DFT results

- In$_2$MgSr$_3$ (#10): DFT-PBEsol K$_0$ 28 GPa